A Sr dopant on a Ge site in zinc-blende Ge<sub>0.5</sub>Si<sub>0.5</sub> was studied in hybrid DFT (HSE06) (remark: a further charge may be stable), where its maximum stable charge state equals 0.00 e.

Within transition-state theory on r2SCAN+rVV10, the reaction Mo(CO)5* + H2 → Mo(CO)5(H2) (which leaves the surface) on amorphous WO3 with 4.1 OH per nm² (a model of tungsten's native oxide), carrying the product of Mo(CO)6 → Mo(CO)5* + CO (at a gas pressure of 10 Pa, in a 1.46 nm² simulation cell) (remark: not checked against measurements; one patch of a glass that a learned potential made; the precursor's own reaction is doubtful) is found to have a log10 of the site-normalised net rate (s⁻¹) at 150 °C, parallel reactions not considered of -2.6, a log10 of the site-normalised net rate (s⁻¹) at 250 °C, parallel reactions not considered of -1.4, a log10 of the site-normalised net rate (s⁻¹) at 350 °C, parallel reactions not considered of -0.5 and a log10 of the site-normalised net rate (s⁻¹) at 450 °C, parallel reactions not considered of 0.1.